DFT results

[r2SCAN+U] MgCrF5 in P212121: formation energy = -3.35 eV/atom
[r2SCAN+rVV10] Ba6Bi2PSe in P21/c: mean Bader basin volume (Ba) = 34.8 Å³, mean Bader basin volume (Bi) = 68.5 Å³, mean Bader basin volume (P) = 42.7 Å³, mean Bader basin volume (Se) = 43.0 Å³
[r²SCAN] Mg5Ag4Al4 in I4/m: volume = 18.8 Å³/atom
[HSE06] K2InAlSe4 in I-4: calculated band gap = 2.86 eV